DFT results

Q: What does r2SCAN meta-GGA give for Ti2MoN4 (Cmmm)?
A: The atomic volume is 10.6 Å³/atom.

Q: What does r2SCAN meta-GGA give for trigonal Mg₂HfGe₅Se₁₂ (P312)?
A: The atomic volume is 25.6 Å³/atom.

Task: estimate the r2SCAN meta-GGA result for La6ThTi4TcSb6O36 (P321).
Answer: atomic volume 14.0 Å³/atom

Task: estimate the r2SCAN meta-GGA result for hexagonal Ca₂NiOs₃ (P6₃/mmc).
Answer: atomic volume 17.2 Å³/atom

Q: What does HSE06 hybrid DFT give for orthorhombic CdZn(NH₂)F₃ (Pmn2₁)?
A: The atomic volume is 13.2 Å³/atom.

Task: estimate the r2SCAN meta-GGA result for tetragonal MgPd₂Ga (I4/mmm).
Answer: atomic volume 14.9 Å³/atom

Task: estimate the r2SCAN meta-GGA result for tetragonal SmPaO₄ (I4₁/amd).
Answer: atomic volume 13.3 Å³/atom

Q: What does r2SCAN meta-GGA give for monoclinic Ta₆V₈Ge₃C₁₀As₃ (Pm)?
A: The atomic volume is 12.1 Å³/atom.